Calculated properties

We ran r2SCAN+SOC on Hf substituting for Ti in TiVRu (I4mm) (1 in 9) and found that its density of states N(E) averaged over approximately E_F ± 0.4 eV is 0.500 states/eV per atom.